## a-InGaZnO4 model prepared by cooling at 270 K/ps, O atom (bonded to 2 In and 1 Zn; 3.05 Å from the defect) at interstitial H (charge +1; as a hydroxyl; nearest metals Zn at 2.5 Å, In at 2.8 Å, In at 2.8 Å, Ga at 3.0 Å and In at 3.1 Å)
r²SCAN results
remark: such values missed their lab check; a learned potential made the glass
¹⁷O QCC (C_Q): 5.69 MHz
EFG asymmetry parameter η: 0.77